Simulation summary

Calculations on an isolated Ru adatom on Mo(110) with 25% Cu in the top layer with r²SCAN+rVV10 (remark: the added element's arrangement is assumed) yield a nearest-neighbor Mo distance at the lowest-energy site of 2.36 Å, an adsorption height at the most stable site, measured from the clean surface's topmost atom of 1.73 Å, a net Bader charge at the lowest-energy adsorption site of -0.58 e and a size of the adatom's Hirshfeld spin moment at its lowest-energy binding site of 0.00 μB.